Computed values

We ran r²SCAN ΔSCF on r²SCAN+rVV10 geometries on a surface Pt atom (bonded to 9 Pt, and to N of the adsorbate; 0.1 Å above the adsorbate-free surface's top heavy atom) beside reacted N2O (split into N2 (on Pt) and O (on Pt)) on uncovered (111) face of platinum (0.94 nm⁻² coverage) (remark: other products may be lower) and found that its Pt 4f7/2 core-level binding energy (CLBE, Fermi-level reference, aligned to one measured peak) is 71.58 eV, its E_B(Pt 4f7/2) − E_B(substrate Pt 4f7/2) is 0.51 eV, its initial-state part of BE(Pt 4f7/2) − BE(substrate Pt 4f7/2) is 0.38 eV and its relaxation contribution to the Pt 4f7/2 chemical shift with respect to the substrate peak is 0.13 eV.